Simulation summary

Crystal  Space group  System  Theory  Remark  Result
W2Ta  P-3m1  -  DFT (PBE)  -  lattice constant a 4.547 Å; lattice constant c 2.794 Å; density 18.21 g/cm³; mean distance to the nearest neighbour 2.779 Å; shortest distance between two atoms 2.772 Å
TiNbB2  Amm2  (010) surface, 9.8 Å film  r2SCAN+rVV10+SOC  doubtful: it includes the strain energy of another functional's geometry  surface energy 4.0 J/m2
AlBSb2  R3m  V_Sb^× (next to 3 Al and 1 B), 28-atom host supercell  DFT (r2SCAN)  -  density of states within about 0.4 eV of the Fermi level 0.186 states/eV per atom
W2PtCuAl8  P4/mmm  Pt_Al^×, 24-atom host supercell  PW91  -  density of states within about 0.4 eV of the Fermi level 0.332 states/eV per atom
ordered Hf0.75Zr0.25  Imm2  -  DFT (PBE)  -  density 11.47 g/cm³; mean distance to the nearest neighbour 3.139 Å; lattice constant a 3.208 Å; lattice constant b 10.17 Å; lattice constant c 5.562 Å; mean distance from Hf to its 12 nearest neighbours 3.177 Å
zinc-blende GaBi  F-43m  (110) surface, 11.2 Å film  DFT (LDA)  doubtful  density of states within about 0.2 eV of the Fermi level 0.050 states/eV per atom
In3Ga3S2Se4  -  2D form  DFT (PBEsol)  -  lattice constant a 3.804 Å; lattice constant b 19.81 Å; height between the outermost atoms 5.138 Å
Rb2Ca2Cl5Br  Cmmm  -  PET-OMat-S (machine-learned potential)  -  volume 33 Å³/atom